DFT results

crystal; symmetry; system; theory; surface formation energy [J/m²]
MgZn2Te3; I-4m2; (100) surface, 10.9 Å film; r2SCAN; 0.33